formula  space group  case  functional  remark  result
4H-silicon carbide  -  complex of a substitutional Al impurity at the Si site and O in an interstitial position, 4H polytype, charge +1, Cs symmetry, local vibrational mode: the 4th highest of 4, an asymmetric Si-O-Al stretch, in a phonon gap  DFT (r2SCAN)  its lab check passed, but had no case like this  harmonic wavenumber 668 cm-1; harmonic wavenumber (¹⁸O in place of ¹⁶O at the defect's O) 657 cm-1; harmonic wavenumber (¹³C in place of ¹²C at a C 1.97 Å from the defect's Al) 655 cm-1
ordered Mg0.25Zn0.75Se  P-43m  substitutional Sn impurity at the Mg site, alloy with an ordered atomic arrangement  DD-RSH-CAM  -  distance from the Sn atom to its nearest neighbour, Se (charge +2) 2.54 Å; displacement of the Sn atom from the lattice site (charge +2) 0.01 Å; distance from the Sn atom to its nearest neighbour, Se (charge 0) 2.81 Å; displacement of the Sn atom from the lattice site (charge 0) 0.05 Å
interstitial H near the interface of SiO2 on Ge(001)  -  4.2 Å into the Ge from interface 2, bonded to 2 Ge at charge +1, bonded to 1 Ge at charge -1  hybrid DFT (HSE06)  one site in one model; its depth differs with its charge; this method missed its lab check; includes rebonding  vertical level above valence band of Ge (charge +1 to 0) 0.64 eV; relaxation energy after the vertical transition (charge +1 to 0) 0.24 eV; vertical level above valence band of Ge (charge 0 to +1) 0.27 eV; relaxation energy after the vertical transition (charge 0 to +1) 0.13 eV; mass-weighted displacement ΔQ between the charge states (+1/0) 9.0 amu^½ Å
Ru (ruthenium metal)  P63/mmc  randomly distributed substitutional Sb on Ru sites, 3.1 defects per 100 lattice sites  DFT (PBEsol)  -  typical distance from Sb to the nearest Sb 3.78 Å; typical distance from Sb to the nearest Ru 2.68 Å; typical distance from Ru to the nearest Ru 2.60 Å
rutile (titania)  -  substitutional Fe impurity at the Ti site, N↑ − N↓ equivalent to 4 μB at q = 0 and 5 μB at q = -1  DD-r2SCAN  depends on the cell's size; such values missed their lab check  effective phonon energy (charge 0, along the 0/-1 configuration coordinate) 37 meV; relaxation energy (charge -1, from the geometry of charge 0) 1.28 eV; Huang Rhys factor (charge -1, from the geometry of charge 0) 29; effective phonon energy (charge -1, along the 0/-1 configuration coordinate) 39 meV; emission width at 0 K (electron capture at charge 0) 0.61 eV
Si3N4 (silicon nitride)  P31c  α-Si3N4 structure type, shear on the (11-20) plane along [0001], all other stress components relaxed  DFT (r2SCAN)  the indices depend on the axes' setting, which may be turned 180° about c from the usual one  strain energy (at 1.4% shear strain) 0.9 meV/atom; strain energy (at 3.5% shear strain) 5.5 meV/atom; strain energy (at 7% shear strain) 21.9 meV/atom; strain energy (at 10.5% shear strain) 49.4 meV/atom; strain energy (at 14% shear strain) 87.7 meV/atom; strain energy (at 17.5% shear strain) 136.6 meV/atom
the first intermediate in the aqueous cleavage of the Si-Ge bond of Si(OH)2-Ge on an edge of a ten-atom cage cut from silicon and capped with H, as on a (100) face, with Si elsewhere (a cluster model of SiGe) by F⁻  -  3 further explicit waters, etchant at 1 mol/L, associative path; at this point: adduct  ωB97M-V/SMD//B3LYP-D4  -  Si-Ge Wiberg bond order (bond to the leaving group) 0.38; intrinsic atomic orbital charge on the central Si 1.47 e; intrinsic atomic orbital charge on the leaving Ge -0.39 e; Si-F Wiberg bond order (new bond) 0.51
tetragonal STO  -  substitutional Tc impurity at the Ti site, charge 0, spin 3/2, about C1 symmetry, nucleus: Tc with 6 O at 1.97 to 2.00 Å, part of the defect and with the most spin  DD-PBE0 on HSE06 geometries  some of the distortion may be the host's own  net spin on the atom (in its Voronoi cell) 2.147 electrons
Si3H8 adsorbate on delta-Ni2Si(100) indexed with b < a < c, Ni termination, precovered with Cl at 5.7 nm⁻²  -  surface cell area 1.05 nm²  optB88-vdW//rev-vdW-DF2  the same calculation in rev-vdW-DF2 missed its lab check on clean surfaces; an adsorbed state may be short-lived; it may split as it lands; an adsorbate has partly split  change in adsorption energy from the clean surface (positive if weaker) 1.74 eV
arsenic vacancy (V_As) close to the interface of gallium-terminated GaAs(001) with Al2O3  -  1.7 Å into the GaAs from interface 1, its upper cation-terminated (001) face against Al2O3  HISS  one site in one model; a metastable level in HSE06; the defect moves or rebonds away from this site; includes a wider rearrangement of the stack; a lower state of another sort isn't counted; the same calculation in HSE06 missed its lab check  transition level above valence band of GaAs (+1/0) 1.10 eV
B1 magnesia  -  complex of a substitutional B impurity at the Mg site and a substitutional N impurity at the O site, charge +1, spin 1/2, about Cs symmetry, nucleus: O with 1 B at 1.41 Å and 4 Mg at 2.16 to 2.25 Å, 2.44 Å from the atom with the most spin, mean of 2 alike  r2SCAN on HSE06 geometries  this charge is never the stable one; in a test radical the isotropic part was over 25% off the all-electron value  isotropic ¹⁷O hyperfine coupling a -5.25 MHz; axial ¹⁷O hyperfine coupling b (A∥ = a + 2b) -6.65 MHz
amorphous oxide of Ga and Zn in the atomic ratio 2:1  -  Ga atom (with a share of the trapped electrons; neighbours O at 1.93, 1.94 and 1.96 Å; nearest metal Ga at 2.58 Å; 3.93 Å from the defect) at interstitial H (charge -1; as a hydroxyl; nearest metals Ga at 2.5 Å, Zn at 2.5 Å, Zn at 2.5 Å, Ga at 3.0 Å and Ga at 3.0 Å)  DFT (r2SCAN)  a learned potential made the glass; metals trap two of the electrons; includes a lasting rearrangement of the glass  gain of s electrons in the atom's sphere (relative to the same atom without the defect) 0.13
aqueous redox couple [Cu(C6H5O)(H2O)5]⁺/[Cu(C6H5O)(H2O)2], written as [Cu(C6H5O)(H2O)5]⁺ + e⁻ ⇌ [Cu(C6H5O)(H2O)2] + 3 H2O  -  ligand, in any protonation state: phenolate  ωB97M-V/SMD//B3LYP-D4 with 12 explicit outer waters  the method's mean absolute error on like measurements is 0.19 V  standard reduction potential vs SHE 0.02 V
amorphous SiO2 film with TiN(001) top and bottom electrodes and 1.7 × 10¹⁴ cm⁻² of extra oxygen  -  Si atom (bonded to 2 O at 1.63 to 1.70 Å and 2 N at 1.64 to 1.76 Å; bonded to the added N; 2.1 Å into the amorphous SiO2 from the electrode's outer plane) at N on O's site (1.9 Å into the amorphous SiO2 from the electrode's outer plane) in a stack  PBEsol ΔSCF on r2SCAN geometries  atoms' shifts narrowly missed their lab check; one small model of the interface; the oxide's binding energies are probably too high  core-level Si 2p binding energy (from the Fermi level, calibrated to one measured line) 101.95 eV
ordered Hf0.5Zr0.5O2  Pc  complex of a substitutional Si impurity at the Hf site and a substitutional Si impurity at the Hf site, polar orthorhombic phase, Hf and Zr in alternate (001) planes, charge 0, C1 symmetry, local vibrational mode: the 2nd highest of 3 found about its light atoms, mainly a stretch of O-Si  HSE06 at r2SCAN's lattice  its lab check passed, but had no case like this; may lie within the host's longitudinal optical band  harmonic wavenumber (96-site cell, one k-point) 815 cm-1
amorphous In-Ga-Zn oxide (In:Ga:Zn = 3:1:1)  -  In atom (bonded to 6 O at 2.11 to 2.30 Å), defect-free, quenched sample 5  LAK on r2SCAN geometries  such values missed their lab check, which had only other elements; a learned potential made the glass  quadrupole coupling C_Q of ¹¹⁵In 161 MHz
self-trapped holes (a peroxide at charge +2) in amorphous In-Ga-Zn oxide (In:Ga:Zn = 2:3:1)  -  on atoms within a few Å of an O site at the top of the valence band, originally bonded to Ga at 1.90 Å, Zn at 1.96 Å, In at 2.09 Å  DFT (r2SCAN)  a learned potential made the glass; not checked against measurements, and a related check on crystals missed; a single hole may be bound too weakly; one site in one model  transition level below conduction band (+2/+1) 1.00 eV; transition level above valence band (+2/+1) 0.68 eV
reaction HF* + O* → OH* + F* on Al/Cu-terminated η2-CuAl(001) (axes b < c < a)  -  -  r2SCAN+rVV10//rev-vdW-DF2  the same calculation in rev-vdW-DF2 missed its lab check  activation barrier from the separately adsorbed reactants 0.05 eV
amorphous oxide of In and Ga in the atomic ratio 2:1  -  O atom (bonded to 2 In and 1 Ga at 1.87 to 2.14 Å) (the higher in coupling of 2 such), quenched structure 8, no defects  r2SCAN with semicore states  such values missed their lab check; a learned potential made the glass  quadrupole coupling C_Q of ¹⁷O 3.91 MHz
Al(CH3)2 on Al/Co-terminated CoAl(110) with 3.3 preadsorbed CH2CHCH2 per nm²  -  surface cell area 0.91 nm²  RPBE//rev-vdW-DF2  the same calculation in rev-vdW-DF2 missed its lab check on clean surfaces  formation energy (against Al(s), CH4(g) and H2(g)) 0.98 eV
amorphous In-Ga oxide (In:Ga = 1:5)  -  Ga atom (bonded to 4 O; 2.91 Å from the defect) at interstitial H (charge -1; as H on metal; nearest metals Ga at 1.5 Å, In at 2.5 Å, Ga at 2.8 Å, Ga at 2.9 Å and Ga at 3.2 Å)  LAK on r2SCAN geometries  such values missed their lab check; a learned potential made the glass; usually not the lowest form at this charge  quadrupole coupling C_Q of ⁷¹Ga 20.2 MHz
C migration (outward) at NiAl(100) (Al termination)  -  1.5 C atoms/nm², from the lowest-energy site at a depth of 2.15–4.3 Å to the lowest-energy site within 2.15 Å below the surface  rev-vdW-DF2  not checked against measurements; not the effective barrier, as the route passes a lower minimum that would trap the atom  energy of the saddle point relative to the starting site (without zero-point energy) 0.05 eV
aqueous conversion of [Ce(CH4N2O)(H2O)7]³⁺ (dodecahedral, doublet, ligand bound by 1 carbonyl O) to [Ce(CH4N2O)(H2O)8]³⁺ (capped square antiprismatic, doublet, ligand bound by 1 carbonyl O)  -  balanced by liquid water; ligand, in any protonation state: urea  PBE0-D3(BJ)/SMD//B3LYP-D4 with no outer waters  not checked against measurements  standard Gibbs energy change at 25 °C 3.8 kJ/mol
perovskite SrZrO3 with 1 Y for Zr and 1 Ta for Zr in 8 formula units  -  lowest arrangement found, stress-free, space group P-1, pseudocubic axes a ≤ b ≤ c, single domain at 0 K and fixed strain  DFT (LDA)  the same calculation in r2SCAN+rVV10 missed its lab check  lowest principal static permittivity 30.3; middle principal static permittivity 37.6; highest principal static permittivity 42.5
amorphous indium gallium zinc oxide with an atomic ratio of In:Ga:Zn = 1:1:4  -  O atom (bonded to 1 In and 3 Zn at 1.90 to 2.34 Å), quenched structure 5, no defects  LAK on r2SCAN geometries  such values missed their lab check; a learned potential made the glass; the sign means little, as η is near 1  quadrupole coupling C_Q of ¹⁷O 3.51 MHz
gaseous Co(CH3NC(CH3)NCH2)(Me-amd)  -  Me-amd: N,N'-dimethylacetamidinate  ωB97M-V//ωB97X-D3(BJ)  spin-contaminated  energy of the quintet relative to the triplet 10.0 kJ/mol; energy of the singlet relative to the triplet 35.6 kJ/mol
amorphous In-Ga-Zn oxide (In:Ga:Zn = 3:2:1)  -  Zn atom (neighbours O at 1.87, 1.91 and 2.03 Å; nearest metal Zn at 3.13 Å; 2.4 Å from the defect) at interstitial H (charge +1; as a hydroxyl; nearest metals Zn at 2.4 Å, In at 2.6 Å, Zn at 2.8 Å, Ga at 3.2 Å and Ga at 3.4 Å)  r2SCAN ΔSCF  not checked against measurements; a learned potential made the glass; without the cell's charged background, about 0.2 eV higher per unit of positive charge  core-level Zn 2p binding-energy shift (relative to its element's mean in the defect-free film) 0.65 eV
monoclinic (P21/c) Hf0.5Zr0.5O2 with Mg on 6.25% of the cation sites and W on 6.25% of the cation sites  -  stress-free, one quasi-random Hf14Zr14Mg2W2O64 cell  DFT (r2SCAN)  not checked against measurements  energy relative to the polar Pca21 phase -48.6 meV per formula unit
amorphous indium gallium zinc oxide with an atomic ratio of In:Ga:Zn = 2:2:1  -  O atom (neighbours Ga at 1.95 Å (which has 5 O), Ga at 2.01 Å (5 O), In at 2.18 Å (6 O), In at 2.42 Å (5 O)), defect-free, melt-quenched sample 5, broadened by 1 eV, energy scale aligned to the experimental peak of ZnO  r2SCAN with a full core hole  not checked against measurements; a learned potential made the glass  peak cross-section of the O K-edge absorption (1st of 2 peaks) 1.10 Mb; peak cross-section of the O K-edge absorption (2nd of 2 peaks) 1.16 Mb
dimerized Si0.5Ge0.5(100)-(2×1) with all dimer atoms singly capped by hydrogen  -  etch step (*Ge)(*Si)Ge(OH)2 + H2O(g) + H2O(g) → (*Ge)Ge(OH)3 + *SiH + H2O(g) (H2O breaking the Ge-Si back bond, with a second H2O as the proton's relay; once the site has reacted with 1 H2O), at the Ge (initially O 1.79/1.80 Å, Si 2.40 Å, Ge 2.44 Å) where the 2.40 Å bond breaks, 1.22 nm² cell area  transition-state theory on r2SCAN+rVV10  this method missed its lab check on barriers; a lower path may exist; one random arrangement of the alloy  log10 of the rate constant of crossing the barrier in s⁻¹ (from the adsorbed state, 25 °C) -23.0; log10 of the rate constant of crossing the barrier in s⁻¹ (from the adsorbed state, 250 °C) -8.3; log10 of the rate constant of crossing the barrier in s⁻¹ (from the adsorbed state, 600 °C) -0.5
α-cristobalite SiO2(101) with 4.9 single silanols per nm²  -  band of the antisymmetric Ru-C stretch of CH bonded to two C and Ru (mixed with the skeletal bend at CH bonded to two C and Ru; one mode per cell) at the reacting site before the step O-Ru(C5H5)* + H2O + H2O → O-Ru(OH)* + CpH + H2O (earlier: RuCp2 binds at O-H and loses Cp as CpH), 1.6 nm² cell  r2SCAN+rVV10  not checked against measurements  infrared intensity (per cell, field normal to the surface) 0.7 km/mol
monoclinic zirconium dioxide  -  substitutional Ga impurity at the Zr site, charge 0, spin 1/2, about C1 symmetry, nucleus: Zr with 7 O at 2.05 to 2.29 Å, 2.29 Å from the atom with the most spin  PBEsol on HSE06 geometries  a lower, rearranged state exists  quadrupole coupling eQVzz/h of ⁹¹Zr -32.1 MHz; net spin on the atom (in its Voronoi cell) -0.011 electrons